{"compound": "Ca2PF", "space_group": "#59", "system": "temperature: 300, grain: 20", "method": "Boltzmann equation in PET-MAD, on a structure that the potential relaxed and DFT didn't", "off-diagonal share of the lattice thermal conductivity at 300 K in an MLIP-based BTE calculation [%]": 5.29, "relative contribution of four-phonon processes to the scattering of heat-carrying modes at 300 K, from the Boltzmann transport equation with a machine-learned potential [%]": 11.2, "Λ_50 at 300 K (phonon BTE, MLIP) [nm]": 14.5, "lattice thermal conductivity along the a axis at 300 K from the Boltzmann transport equation with a machine learning interatomic potential [W/m·K]": 5.45, "lattice contribution to the thermal conductivity along b at 300 K (Boltzmann transport, ML interatomic potential) [W/m·K]": 6.67, "MLIP-based BTE lattice thermal conductivity along c at 300 K [W/m·K]": 4.75}
{"compound": "LaSeF", "space_group": "P63/mmc", "system": "temperature: 300", "method": "Boltzmann equation in PET-MAD, on a structure that the potential relaxed and DFT didn't", "off-diagonal share of the lattice thermal conductivity at 300 K in an MLIP-based BTE calculation [%]": 2.13, "relative contribution of four-phonon processes to the scattering of heat-carrying modes at 300 K, from the Boltzmann transport equation with a machine-learned potential [%]": 16.3, "Λ_50 at 300 K (phonon BTE, MLIP) [nm]": 14.7, "lattice thermal conductivity along the a axis at 300 K from the Boltzmann transport equation with a machine learning interatomic potential [W/m·K]": 4.38, "lattice contribution to the thermal conductivity along b at 300 K (Boltzmann transport, ML interatomic potential) [W/m·K]": 4.38, "MLIP-based BTE lattice thermal conductivity along c at 300 K [W/m·K]": 3.74}
{"compound": "CuCo4GaSe8", "space_group": "#216", "system": "temperature: 300", "method": "Boltzmann equation in PET-MAD, on a structure that the potential relaxed and DFT didn't", "off-diagonal share of the lattice thermal conductivity at 300 K in an MLIP-based BTE calculation [%]": 2.10, "relative contribution of four-phonon processes to the scattering of heat-carrying modes at 300 K, from the Boltzmann transport equation with a machine-learned potential [%]": 4.4, "Λ_50 at 300 K (phonon BTE, MLIP) [nm]": 82.0, "lattice thermal conductivity along the a axis at 300 K from the Boltzmann transport equation with a machine learning interatomic potential [W/m·K]": 11.60, "lattice contribution to the thermal conductivity along b at 300 K (Boltzmann transport, ML interatomic potential) [W/m·K]": 11.60, "MLIP-based BTE lattice thermal conductivity along c at 300 K [W/m·K]": 11.60}
{"compound": "Ca2Mn3O8", "space_group": "#12", "system": "temperature: 300", "method": "Boltzmann equation in PET-OMat, on a structure that the potential relaxed and DFT didn't", "off-diagonal share of the lattice thermal conductivity at 300 K in an MLIP-based BTE calculation [%]": 2.35, "relative contribution of four-phonon processes to the scattering of heat-carrying modes at 300 K, from the Boltzmann transport equation with a machine-learned potential [%]": 2.9, "Λ_50 at 300 K (phonon BTE, MLIP) [nm]": 47.2, "lattice thermal conductivity along the a axis at 300 K from the Boltzmann transport equation with a machine learning interatomic potential [W/m·K]": 9.51, "lattice contribution to the thermal conductivity along b at 300 K (Boltzmann transport, ML interatomic potential) [W/m·K]": 15.14, "MLIP-based BTE lattice thermal conductivity along c at 300 K [W/m·K]": 16.01}
{"compound": "orthorhombic ZnGeN2", "system": "temperature: 300", "method": "Boltzmann equation in PET-MAD, on a structure that the potential relaxed and DFT didn't", "off-diagonal share of the lattice thermal conductivity at 300 K in an MLIP-based BTE calculation [%]": 0.34, "relative contribution of four-phonon processes to the scattering of heat-carrying modes at 300 K, from the Boltzmann transport equation with a machine-learned potential [%]": 3.8, "Λ_50 at 300 K (phonon BTE, MLIP) [nm]": 460.4, "lattice thermal conductivity along the a axis at 300 K from the Boltzmann transport equation with a machine learning interatomic potential [W/m·K]": 67.91, "lattice contribution to the thermal conductivity along b at 300 K (Boltzmann transport, ML interatomic potential) [W/m·K]": 64.08, "MLIP-based BTE lattice thermal conductivity along c at 300 K [W/m·K]": 73.14}
{"compound": "SrPbTeO6", "space_group": "#149", "system": "temperature: 300", "method": "Boltzmann equation in PET-MAD, on a structure that the potential relaxed and DFT didn't", "off-diagonal share of the lattice thermal conductivity at 300 K in an MLIP-based BTE calculation [%]": 2.00, "relative contribution of four-phonon processes to the scattering of heat-carrying modes at 300 K, from the Boltzmann transport equation with a machine-learned potential [%]": 6.0, "Λ_50 at 300 K (phonon BTE, MLIP) [nm]": 44.8, "lattice thermal conductivity along the a axis at 300 K from the Boltzmann transport equation with a machine learning interatomic potential [W/m·K]": 6.41, "lattice contribution to the thermal conductivity along b at 300 K (Boltzmann transport, ML interatomic potential) [W/m·K]": 6.41, "MLIP-based BTE lattice thermal conductivity along c at 300 K [W/m·K]": 3.66}
{"compound": "β-Sr2SiO4", "space_group": "P21/c", "system": "temperature: 300", "method": "Boltzmann equation in PET-MAD, on a structure that the potential relaxed and DFT didn't", "off-diagonal share of the lattice thermal conductivity at 300 K in an MLIP-based BTE calculation [%]": 28.42, "relative contribution of four-phonon processes to the scattering of heat-carrying modes at 300 K, from the Boltzmann transport equation with a machine-learned potential [%]": 10.5, "Λ_50 at 300 K (phonon BTE, MLIP) [nm]": 9.5, "lattice thermal conductivity along the a axis at 300 K from the Boltzmann transport equation with a machine learning interatomic potential [W/m·K]": 1.51, "lattice contribution to the thermal conductivity along b at 300 K (Boltzmann transport, ML interatomic potential) [W/m·K]": 2.13, "MLIP-based BTE lattice thermal conductivity along c at 300 K [W/m·K]": 1.26}
{"compound": "CdGa3As3Se", "space_group": "Pmm2", "system": "temperature: 300, grain: 20", "method": "Boltzmann equation in PET-MAD, on a structure that the potential relaxed and DFT didn't", "off-diagonal share of the lattice thermal conductivity at 300 K in an MLIP-based BTE calculation [%]": 1.33, "relative contribution of four-phonon processes to the scattering of heat-carrying modes at 300 K, from the Boltzmann transport equation with a machine-learned potential [%]": 10.9, "Λ_50 at 300 K (phonon BTE, MLIP) [nm]": 63.0, "lattice thermal conductivity along the a axis at 300 K from the Boltzmann transport equation with a machine learning interatomic potential [W/m·K]": 7.66, "lattice contribution to the thermal conductivity along b at 300 K (Boltzmann transport, ML interatomic potential) [W/m·K]": 8.48, "MLIP-based BTE lattice thermal conductivity along c at 300 K [W/m·K]": 4.14}